Simulation summary

[HSE06@PBE] SnSi4C5 [P3m1], +1.12% shear strain between [1-100] and [11-20]: calculated smallest valence-to-conduction band gap at the same k-point = 3.358 eV
[HSE] bismuth scandium oxide (BiScO3) [R3c, #161], -1.5% biaxial strain in the (0001) plane: calculated smallest valence-to-conduction band gap at the same k-point = 4.330 eV